Simulation summary

compound, space group, method, calculated absorption onset energy minus bandgap [eV], energy at which direct absorption first reaches 10 per micrometre [eV], direct absorption coefficient at 589 nm [per μm], maximum theoretical PV efficiency for a 0.5-micrometer-thick absorber (direct absorption only) [%]
CaMgSn, P4/nmm, r²SCAN shifted to the HSE06 gap, 0.36, 1.73, 48, 0.5
C32H16I2N8Sn, P-1, r²SCAN+rVV10 shifted to the HSE06 gap, 0.02, 1.45, 2.0, 31.2
KBeGaAs2, C2/m, r²SCAN shifted to the HSE06 gap, 0.10, 2.70, 2.2, 28.2
AgPuTeSe, C2/m, r²SCAN+rVV10 shifted to the HSE06 gap, 0.35, 2.62, 6.6, 17.9
Cs2NiAuO4, Fdd2, r²SCAN+U+rVV10 shifted to the HSE06 gap, 0.59, 3.31, 0.00, 5.0
HgInSeBr, P3m1, r²SCAN+rVV10 shifted to the HSE06 gap, 0.08, 3.09, 2.1, 23.6
YBSe3, P21/c, r²SCAN shifted to the HSE06 gap, 0.19, 2.99, 0.00, 11.9
MoSb2O6, P-1, r²SCAN shifted to the HSE06 gap, 0.43, 3.23, 0.00, 6.8
Pb2InPuBr8, P2/m, r²SCAN+rVV10 shifted to the HSE06 gap, 0.27, 4.20, 0.00, 6.4
OsI2F2, Cmmm, r²SCAN+rVV10 shifted to the HSE06 gap, 0.04, 2.35, 3.7, 27.2
ZnInAlTe2Se2, C2, r²SCAN+rVV10 shifted to the HSE06 gap, 0.24, 2.57, 0.98, 19.8
K2LiInP2, Ibam, r²SCAN+rVV10 shifted to the HSE06 gap, 0.17, 2.76, 0.00, 16.8
LiPd2S3, R-3m, r²SCAN+rVV10 shifted to the HSE06 gap, 0.01, 1.87, 21, 32.4
Tl2PdBr3Cl, Amm2, r²SCAN+rVV10 shifted to the HSE06 gap, 1.67, 3.67, 0.00, 4.1
CrO3, Pnma, r²SCAN+rVV10 shifted to the HSE06 gap, 0.33, 3.55, 0.00, 4.2
Ra2NbVO6, I4/mmm, r²SCAN+U shifted to the HSE06 gap, 1.53, 3.91, 0.0091, 1.3